WCoNi2Si5 (Imm2) by SOGGA11 -> cell volume per atom 14.2 Å3/atom